DFT results

formula & symmetry & case & functional & remark & result \\
\hline
ZrSnTe & P4/nmm & - & DFT (LDA) & doubtful & density of states within about 0.2 eV of the Fermi level 0.247 states/eV per atom \\
L12 Pt₃Ag & - & - & WC & - & density of states within about 0.2 eV of the Fermi level 0.870 states/eV per atom \\
NiAgCu₂ & P2 & +1.5% biaxial strain in the (001) plane & DFT-PBEsol & - & density of states within about 0.2 eV of the Fermi level 0.530 states/eV per atom; energy relative to the unstrained cell 5.111 meV/atom; mean in-plane stress, positive in tension 4.194 GPa \\
silicon carbide (SiC) & Pmma & - & GFN1-xTB (tight binding) & doubtful: it relaxed to a cell whose proportions differ from the given one's by over 8% & density of states within about 0.2 eV of the Fermi level 0.167 states/eV per atom; mean Fermi velocity 7.080 10⁵ m/s \\
TiNbCo₄Al₂ & Pmm2 & - & DFT (LDA) & - & density of states within about 0.2 eV of the Fermi level 0.924 states/eV per atom \\
TiMoGe & R3m & - & DFT-PBE & - & density of states within about 0.2 eV of the Fermi level 0.956 states/eV per atom; mean Fermi velocity 2.999 10⁵ m/s; Drude plasma energy (mean over directions) 4.478 eV; Drude plasma energy (in the basal plane) 4.483 eV; Drude plasma energy (along c) 4.469 eV; resistivity times mean free path, ρλ (mean over directions) 10.26 10⁻¹⁶ Ω m² \\
Ba2TiVS6 & P-3m1 & - & DFT-PBEsol & doubtful & density of states within about 0.2 eV of the Fermi level 0.291 states/eV per atom \\
Heusler LiAg₂In & - & +1% uniaxial strain along [111] & DFT-PBE & - & density of states within about 0.2 eV of the Fermi level 0.290 states/eV per atom; mean Fermi velocity 12.09 10⁵ m/s; energy relative to the unstrained cell 0.537 meV/atom; uniaxial stress, positive in tension 0.970 GPa \\
In₂GaSe₂S₂ & P3m1 & at 4 GPa & PBE+D3(BJ) & - & density of states within about 0.2 eV of the Fermi level 0.457 states/eV per atom \\
TiNbO₄ & P4̄m2 & - & r²SCAN+rVV10 & - & density of states within about 0.2 eV of the Fermi level 0.595 states/eV per atom; spin polarisation near the Fermi level 97.93 %; largest spin moment on one atom 0.526 μB \\
Sn2Si3 & Imm2 & - & DFT (LDA) & - & density of states within about 0.2 eV of the Fermi level 0.054 states/eV per atom \\
AuAlI₄ & R3̄m & - & DFT (LDA) & - & density of states within about 0.2 eV of the Fermi level 0.823 states/eV per atom \\